{"formula": "Ca3CdZnAs2S2", "sg": "P2_1/m", "xc": "r2SCAN+rVV10", "volume [Å³ per atom]": 22.6}